gas-phase dissociative electron attachment e⁻ + Si(nPr)Cl → Si(nPr)⁻ + Cl by r2SCAN-D4//ωB97X-D3(BJ) (remark: not checked against measurements) => 0 K thermochemical threshold energy 3.43 eV
cubic W (Im-3m), in shear on (123) along [11-1], other stresses relaxed by r2SCAN => relative volume change at 1.4% shear strain 0.0 %, relative volume change at 3.5% shear strain 0.1 %, relative volume change at 7% shear strain 0.2 %, relative volume change at 10.5% shear strain 0.5 %, relative volume change at 14% shear strain 0.9 %, relative volume change at 17.5% shear strain 1.4 %